Formula; Case; Method; Remark; Result
second transition state in the aqueous cleavage of the Si-Si bond of Si(OH)F2-SiH3 (a cluster model of silicon) by HF2⁻; "3 further explicit waters, etchant at 1 mol/L, associative path; at this point: Si-F forms and 3 H transfers"; B3LYP-D4/C-PCM; -; "r(Si–Si_leaving) 2.369 angstrom; unsigned wavenumber of the imaginary mode 229 cm-1; silicon–fluorine separation along the forming bond 2.170 angstrom; angle of the bond being formed to the leaving-group bond 80 deg"
first intermediate in the aqueous cleavage of the Si-Si bond of Si(SiH3)2(OH)-SiH3 (a cluster model of silicon) by HF2⁻; "2 further explicit waters, etchant at 1 mol/L, associative path; at this point: adduct"; B3LYP-D4/C-PCM; -; "r(Si–Si_leaving) 2.350 angstrom; d(Si–F) of the new bond 1.891 angstrom; angle subtended at the central atom by the added group and the leaving group 86 deg"
second transition state in the aqueous cleavage of the Si-Si bond of Si(OH)3-SiH3 (a cluster model of silicon) by F⁻; "1 further explicit water, etchant at 1 mol/L, associative path; at this point: Si-Si breaks and H transfer"; B3LYP-D4/C-PCM; -; "r(Si–Si_leaving) 3.284 angstrom; unsigned wavenumber of the imaginary mode 80 cm-1"
second intermediate in the aqueous cleavage of the Si-Si bond of Si(SiH3)F2-SiH3 (a cluster model of silicon) by F⁻ with NH4⁺; "3 further explicit waters, etchant at 1 mol/L, its parts already together, associative path; at this point: with the bond broken and a new group on the center"; B3LYP-D4/C-PCM; -; "r(Si–Si_leaving) 5.994 angstrom; d(Si–O) of the new bond 1.731 angstrom; angle subtended at the central atom by the added group and the leaving group 15 deg"
the intermediate in the aqueous oxidation of the Si-Si bond of Si(GeH3)(SiH3)(OH)-SiH3 (a cluster model of SiGe) by HO2⁻; "3 further explicit waters, etchant at 1 mol/L, multistep oxidation; at this point: adduct"; B3LYP-D4/C-PCM; -; r(Si–Si_leaving) 2.356 angstrom
the first transition state in the aqueous cleavage of the Si-Si bond of Si(SiH3)(OH)2-SiH3 (a cluster model of silicon) by water (helped by ethylenediamine); "3 further explicit waters, etchant at 1 mol/L, associative path; at this point: Si-O forms and 2 H transfers"; B3LYP-D4/C-PCM; -; "r(Si–Si_leaving) 2.347 angstrom; unsigned wavenumber of the imaginary mode 168 cm-1; silicon–oxygen separation along the forming bond 2.369 angstrom; angle of the bond being formed to the leaving-group bond 78 deg"
intermediate in the aqueous cleavage of the Si-Si bond of SiH(SiH3)(OH)-SiH3 (a cluster model of silicon) by acid hydrolysis with H3O⁺; "3 further explicit waters, etchant at 1 mol/L, associative path; at this point: adduct"; B3LYP-D4/C-PCM; a structure keeps a stray imaginary mode; r(Si–Si_leaving) 2.346 angstrom
the third transition state in the aqueous cleavage of the Si-Si bond of SiH3-SiH3 (a cluster model of silicon) by OH⁻; "3 further explicit waters, etchant at 1 mol/L, associative path; at this point: H transfer"; B3LYP-D4/C-PCM; -; "r(Si–Si_leaving) 4.174 angstrom; unsigned wavenumber of the imaginary mode 695 cm-1"
second transition state in the aqueous cleavage of the Si-Si bond of SiHF-Si on an edge of a ten-atom cage cut from silicon and capped with H, as on a (100) face (a cluster model of silicon) by water; "3 further explicit waters, in pure water, associative path; at this point: Si-Si breaks"; B3LYP-D4/C-PCM; -; "r(Si–Si_leaving) 3.617 angstrom; unsigned wavenumber of the imaginary mode 56 cm-1"
the intermediate in the aqueous cleavage of the Si-Si bond of Si(SiH3)F2-SiH3 (a cluster model of silicon) by H3PO4; "3 further explicit waters, etchant at 1 mol/L, associative path; at this point: adduct"; B3LYP-D4/C-PCM; -; "r(Si–Si_leaving) 2.351 angstrom; d(Si–O) of the new bond 1.721 angstrom; angle subtended at the central atom by the added group and the leaving group 117 deg"
aqueous SiF-Si across the dimer of a nine-atom cage cut from Si(100) and capped with H; before any attack on the bond shown by the dash; B3LYP-D4/C-PCM; -; r(Si–Si_leaving) 2.380 angstrom
gas-phase oxidative addition NbCp(CO)3 + Si2H6 → Nb(SiH3)2Cp(CO)3; -; ωB97X-D3(BJ); -; "distance between the formerly bonded Si atoms in the product 4.77 angstrom; Mayer bond index of the former Si–Si bond in the product 0.00; interatomic distance R(Nb-Si) of the newly created bond in the product 2.65 angstrom; Mayer bond index for the Nb-Si bond formed in the product 0.76; net atomic charge of Nb in the product from Hirshfeld population analysis 0.29 e"
the second transition state in the aqueous oxidation of the Si-Si bond of Si(GeH3)(SiH3)(OH)-SiH3 (a cluster model of SiGe) by peracetic acid; "3 further explicit waters, etchant at 1 mol/L, multistep oxidation; at this point: H transfer"; B3LYP-D4/C-PCM; -; "r(Si–Si_leaving) 2.359 angstrom; unsigned wavenumber of the imaginary mode 228 cm-1"
the gas-phase oxidative addition Ir(acac)(CO) + Si2H6 → Ir(SiH3)2(acac)(CO); acac: acetylacetonate; ωB97X-D3(BJ); -; "distance between the formerly bonded Si atoms in the product 2.85 angstrom; Mayer bond index of the former Si–Si bond in the product 0.24; interatomic distance R(Ir-Si) of the newly created bond in the product 2.32 angstrom; net atomic charge of Ir in the product from Hirshfeld population analysis 0.11 e"
intermediate in the aqueous cleavage of the Si-Si bond of Si(OH)3-SiH2BH3⁻ (a cluster model of boron-doped silicon) by F⁻; "3 further explicit waters, etchant at 1 mol/L, associative path; at this point: adduct"; B3LYP-D4/C-PCM; continuum solvation is poor at so high a charge; "r(Si–Si_leaving) 2.355 angstrom; d(Si–F) of the new bond 1.807 angstrom; angle subtended at the central atom by the added group and the leaving group 89 deg"
the intermediate in the aqueous cleavage of the Si-Si bond of SiH(GeH3)2-SiH3 (a cluster model of SiGe) by water; "3 further explicit waters, in pure water, direct path with no adduct; at this point: with the bond broken and a new group on the center"; B3LYP-D4/C-PCM; -; "r(Si–Si_leaving) 4.047 angstrom; d(Si–O) of the new bond 1.678 angstrom; angle subtended at the central atom by the added group and the leaving group 48 deg"
first transition state in the aqueous oxidation of the Si-Si bond of Si(SiH3)2(OH)-SiH3 (a cluster model of silicon) by H2O2; "2 further explicit waters, etchant at 1 mol/L, multistep oxidation; at this point: Si-O forms and 2 H transfers"; B3LYP-D4/C-PCM; -; "r(Si–Si_leaving) 2.368 angstrom; unsigned wavenumber of the imaginary mode 375 cm-1; silicon–oxygen separation along the forming bond 1.875 angstrom; angle of the bond being formed to the leaving-group bond 85 deg"
second intermediate in the aqueous cleavage of the Si-Si bond of SiH(OH)2-SiH3 (a cluster model of silicon) by HF2⁻; "3 further explicit waters, etchant at 1 mol/L, associative path; at this point: with the bond broken and a new group on the center"; B3LYP-D4/C-PCM; -; "r(Si–Si_leaving) 4.234 angstrom; d(Si–F) of the new bond 1.628 angstrom; angle subtended at the central atom by the added group and the leaving group 86 deg"
the second transition state in the aqueous cleavage of the Si-Si bond of Si(BH3⁻)(SiH3)(OH)-SiH3 (a cluster model of silicon with boron) by HF; "3 further explicit waters, etchant at 1 mol/L, direct path with no adduct; at this point: 2 H transfers"; B3LYP-D4/C-PCM; -; "r(Si–Si_leaving) 4.212 angstrom; unsigned wavenumber of the imaginary mode 944 cm-1"
the second intermediate in the aqueous cleavage of the Si-Si bond of SiH(SiH3)2-SiH3 (a cluster model of silicon) by water (helped by ethylenediamine); "3 further explicit waters, etchant at 1 mol/L, associative path; at this point: with the bond broken and a new group on the center"; B3LYP-D4/C-PCM; -; "r(Si–Si_leaving) 6.580 angstrom; d(Si–O) of the new bond 1.623 angstrom; angle subtended at the central atom by the added group and the leaving group 35 deg"
the intermediate in the aqueous cleavage of the Si-Si bond of Si(SiH3)F2-SiH3 (a cluster model of silicon) by OH⁻ with N(CH3)4⁺; "3 further explicit waters, etchant at 1 mol/L, its parts already together, associative path; at this point: adduct"; B3LYP-D4/C-PCM; -; "r(Si–Si_leaving) 2.363 angstrom; d(Si–O) of the new bond 1.674 angstrom; angle subtended at the central atom by the added group and the leaving group 121 deg"
first intermediate in the aqueous cleavage of the Si-Si bond of SiH2(OH)-SiH2BH3⁻ (a cluster model of boron-doped silicon) by OH⁻; "3 further explicit waters, etchant at 1 mol/L, associative path; at this point: adduct"; B3LYP-D4/C-PCM; continuum solvation is poor at so high a charge; r(Si–Si_leaving) 2.364 angstrom
the first intermediate in the aqueous oxidation of the Si-Si bond of SiH(OH)-Si on an edge of a ten-atom cage cut from silicon and capped with H, as on a (100) face (a cluster model of silicon) by H2O2; "3 further explicit waters, etchant at 1 mol/L, multistep oxidation; at this point: adduct"; B3LYP-D4/C-PCM; -; r(Si–Si_leaving) 2.358 angstrom
third transition state in the aqueous cleavage of the Si-Si bond of Si(OH)3-SiH3 (a cluster model of silicon) by OH⁻; "2 further explicit waters, etchant at 1 mol/L, associative path; at this point: H transfer"; B3LYP-D4/C-PCM; -; "r(Si–Si_leaving) 4.087 angstrom; unsigned wavenumber of the imaginary mode 1014 cm-1"
intermediate in the aqueous cleavage of the Si-Si bond of Si(SiH3)(SnH3)(OH)-SiH3 (a cluster model of SiGeSn) by HF; "3 further explicit waters, etchant at 1 mol/L, associative path; at this point: adduct"; B3LYP-D4/C-PCM; -; "r(Si–Si_leaving) 2.340 angstrom; d(Si–F) of the new bond 1.720 angstrom; angle subtended at the central atom by the added group and the leaving group 100 deg"
the third intermediate in the aqueous oxidation of the Si-Si bond of Si(SiH3)2F-SiH3 (a cluster model of silicon) by HO2⁻; "3 further explicit waters, etchant at 1 mol/L, multistep oxidation; at this point: adduct"; B3LYP-D4/C-PCM; -; "r(Si–Si_leaving) 2.360 angstrom; d(Si–O) of the new bond 1.879 angstrom; angle subtended at the central atom by the added group and the leaving group 88 deg"
first transition state in the aqueous cleavage of the Si-Si bond of SiH3-SiH3 (a cluster model of silicon) by OH⁻ with N(CH3)4⁺; "3 further explicit waters, etchant at 1 mol/L, its parts already together, associative path; at this point: Si-O forms"; B3LYP-D4/C-PCM; -; "r(Si–Si_leaving) 2.336 angstrom; unsigned wavenumber of the imaginary mode 103 cm-1; silicon–oxygen separation along the forming bond 2.341 angstrom; angle of the bond being formed to the leaving-group bond 78 deg"
first intermediate in the aqueous cleavage of the Si-Si bond of SiH2(OH)-SiH3 (a cluster model of silicon) by OH⁻; "3 further explicit waters, etchant at 1 mol/L, associative path; at this point: adduct"; B3LYP-D4/C-PCM; -; r(Si–Si_leaving) 2.370 angstrom
first transition state in the aqueous cleavage of the Si-Si bond of Si(GeH3)2(OH)-SiH3 (a cluster model of SiGe) by HF; "3 further explicit waters, etchant at 1 mol/L, associative path; at this point: Si-F forms and 2 H transfers"; B3LYP-D4/C-PCM; -; "r(Si–Si_leaving) 2.348 angstrom; unsigned wavenumber of the imaginary mode 245 cm-1; silicon–fluorine separation along the forming bond 1.916 angstrom; angle of the bond being formed to the leaving-group bond 89 deg"
second intermediate in the aqueous cleavage of the Si-Si bond of SiH2(OH)-SiH(SiH3)2 (a cluster model of silicon) by F⁻; "3 further explicit waters, etchant at 1 mol/L, associative path; at this point: with the bond broken and a new group on the center"; B3LYP-D4/C-PCM; -; "r(Si–Si_leaving) 4.390 angstrom; d(Si–F) of the new bond 1.638 angstrom; angle subtended at the central atom by the added group and the leaving group 83 deg"
intermediate in the aqueous cleavage of the Si-Si bond of Si(OH)F-Si on an edge of a ten-atom cage cut from silicon and capped with H, as on a (100) face (a cluster model of silicon) by water; "3 further explicit waters, in pure water, direct path with no adduct; at this point: with the bond broken and a new group on the center"; B3LYP-D4/C-PCM; -; r(Si–Si_leaving) 4.167 angstrom
the transition state in the aqueous cleavage of the Si-Si bond of Si(SiH3)F2-SiH3 (a cluster model of silicon) by HF; "1 further explicit water, etchant at 1 mol/L, direct path with no adduct; at this point: Si-F forms, Si-Si breaks and 2 H transfers"; B3LYP-D4/C-PCM; -; "r(Si–Si_leaving) 2.799 angstrom; unsigned wavenumber of the imaginary mode 141 cm-1; silicon–fluorine separation along the forming bond 1.636 angstrom; angle of the bond being formed to the leaving-group bond 90 deg"